| crystal | space group | case | theory | remark | ionization potential (IP) [eV] |
|---|---|---|---|---|---|
| Cu3(BO3)2 (tricopper diborate) | I-4 | (110) surface plane | r2SCAN+U+rVV10 | - | 6.24 |
| LaMgO6SbSr | Pc | (010) surface plane | r²SCAN | - | 6.10 |
| CdRb2S4Sn | C2/c | (001) surface plane | r²SCAN | - | 5.21 |
| Tl2WO4 (thallous tungstate) | Fddd | (010) surface plane | r2SCAN+rVV10 | - | 6.40 |
| I2Mo3Te6Zr | P63/mmc | (0001) surface plane | r2SCAN+rVV10 | - | 4.64 |
| Ba5Bi2O2 | Pnma | (010) surface plane | r2SCAN+rVV10 | - | 2.05 |
| Ba2AlNbO6 | P63mc | (11-20) surface | r²SCAN | - | 6.02 |
| LiBaMgAlSiN4 | P42 | (100) surface | r2SCAN+rVV10 | - | 2.31 |
| B2MgO5Sr | C2/c | (110) surface plane | r²SCAN | - | 6.10 |
| chalcopyrite zinc silicon diphosphide | - | (110) surface plane | r²SCAN | - | 5.79 |
| LiBaTeF | P4/nmm | (102) surface | r²SCAN | - | 4.16 |
| YBi3O6 | Ia-3 | (111) surface | r²SCAN | - | 5.06 |
| GaIn2N3 | Cmc21 | (010) surface plane | r²SCAN | - | 5.41 |
| GaKTe2 | I4/mcm | (110) surface plane | r2SCAN+rVV10 | - | 3.24 |
| Al3CuN5P | P21 | (10-2) surface plane | r²SCAN | - | 4.33 |
| P4Si2W | P63/mmc | (0001) surface plane | r²SCAN | - | 5.37 |
| B5Ba2LiO10 | P21/m | (001) surface plane | r²SCAN | - | 5.87 |
| CdI4Pb | P21/c | (011) surface plane | r2SCAN+rVV10 | - | 6.43 |
| As3O9Sb | P21/c | (011) surface plane | r²SCAN | - | 8.08 |
| AlBeF5 | P4/n | (001) surface plane | r²SCAN | - | 8.70 |
| AsS3Sc | Pnma | (001) surface plane | r²SCAN | - | 6.13 |
| LaNO3SiSr | Pnma | (101) surface plane | r²SCAN | - | 4.14 |
| DySbO3 | Pnma | (001) surface | r²SCAN | 4f levels left out | 5.43 |
| KNa2O4V | I-42m | (101) surface plane | r²SCAN | - | 4.88 |
| CaSe5Si2 | Cmce | (001) surface plane | r²SCAN | - | 6.09 |
| Ba2I2Pd | P-3m1 | (0001) surface plane | r2SCAN+rVV10 | - | 6.04 |
| AcS3Sc | Pnma | (100) surface plane | r2SCAN+rVV10 | - | 6.26 |
| Bi4O8TeY2 | I4/mmm | (001) surface plane | r2SCAN+rVV10 | - | 5.10 |
| ordered Na1.5Li1.5Sb | P-3m1 | (0001) surface plane | r2SCAN+rVV10 | - | 2.46 |
| VO2F (vanadium dioxide fluoride) | P21/c | (101) surface plane | r2SCAN+U+rVV10 | - | 8.95 |
| CNAS (Al3Ca3NbO14Si2) | - | (10-10) surface plane | r²SCAN | - | 6.68 |
| Ge2Na2O7Zr | P-1 | (1-10) surface plane | r2SCAN+rVV10 | - | 6.19 |